First-principles data

We ran r²SCAN on the (110) surface of Sc3Co2Pd (P4/mmm) (4.4 Å film) and found that its density of states within about 0.2 eV of the Fermi energy is 0.849 states/eV per atom, its spin polarisation near the Fermi level is -35.79 % and its largest local magnetic moment (spin contribution) is 1.343 Bohr magnetons. We ran HSE06 on a (100)-oriented surface of Cu$_{2}$PuSi$_{2}$ (No. 139) (film 5.9 angstroms in thickness) (remark: not the ground state) and found that its density of states within about 0.2 eV of the Fermi energy is 0.268 states/eV per atom, its spin polarisation near the Fermi level is -0.52 % and its largest local magnetic moment (spin contribution) is 5.047 Bohr magnetons. When a (110) film of InAuMg (approx. thickness 9 Å, Hg instead of the outermost Au) is calculated with PBEsol, the density of states within about 0.2 eV of the Fermi energy is 0.470 states/eV per atom. We ran PBEsol on the (110) surface of Fe2Pd8Au (C2/m) (11.2 Å film) and found that its density of states within about 0.2 eV of the Fermi energy is 0.812 states/eV per atom, its spin polarisation near the Fermi level is -48.25 % and its largest local magnetic moment (spin contribution) is 3.338 Bohr magnetons. We ran SG4 on a (111) film of In$_{8}$ZnAg$_{3}$ (roughly 11 angstroms thick) (remark: doubtful) and found that its density of states within about 0.2 eV of the Fermi energy is 0.433 states/eV per atom. When a (100) film of Al$_{2}$Mo$_{2}$Ti (about 10 Å thick, orientation given in the ordered crystal's axes, with platinum in place of the outermost aluminum) is calculated with rVV10, the density of states within about 0.2 eV of the Fermi energy is 0.989 states/eV per atom. When the (100) surface of WPtCu (P4/nmm) (6.9 Å film) is calculated with vdW-DF, the density of states within about 0.2 eV of the Fermi energy is 0.647 states/eV per atom. When a (001)-oriented surface of Zr$_{4}$N$_{5}$ (No. 12) (film 6.8 angstroms in thickness) is calculated with rMS-RPBEl, the density of states within about 0.2 eV of the Fermi energy is 0.249 states/eV per atom.